Computed values

At the DD-r²SCAN level, the C(O)-H(i) complex in monoclinic hafnium dioxide (on the O site with 3 Hf neighbours at a mean 2.08 Å, net spin 0 μB at charge +1 and 1 μB at charge 0) (remark: it has rearranged away from the named sites; a lower electronic state was found; one charge is never the lowest (negative U); the host also self-traps holes; such values missed their lab check) shows a vertical photoluminescence energy for hole capture at charge 0 of 1.08 eV.

According to HISS, the Na(Ga) defect in α-gallium mononitride (net spin 3 μB at charge +1 and 2 μB at charge 0) (remark: the spin is unsure; such values missed their lab check) has a vertical luminescence energy for conduction-band electron capture, initial defect charge +1 of 2.52 eV, a vertical absorption energy for exciting an electron from the defect at charge 0 to the conduction band of 3.92 eV, a vertical photoluminescence energy for hole capture at charge 0 of 0.14 eV and a vertical excitation energy from the VBM to the defect level, initial charge state +1 of 1.54 eV.